Simulation summary

With PBEsol+DMFT, we obtain for Au substituting for Cr in L12 CrPt3 [Pm-3m] (1 in 8) a maximum PM-phase persistent d-shell moment of 3.539 Bohr magnetons and a max. instantaneous d moment of 3.779 Bohr magnetons. With PBEsol+DMFT, we obtain for Co substituting for Ga in V2GaC [P63/mmc] (1 in 8) a maximum PM-phase persistent d-shell moment of 1.007 Bohr magnetons and a max. instantaneous d moment of 1.791 Bohr magnetons. Calculations on orthorhombic TiTaO4 [Cmm2] with PBEsol+DMFT yield a maximum PM-phase persistent d-shell moment of 0.835 Bohr magnetons and a max. instantaneous d moment of 1.370 Bohr magnetons. Calculations on a neutral In vacancy (11-fold site) in Co2In3 [P-3m1] (30-atom cell) with PBEsol+DMFT yield a maximum PM-phase persistent d-shell moment of 0.874 Bohr magnetons and a max. instantaneous d moment of 1.589 Bohr magnetons.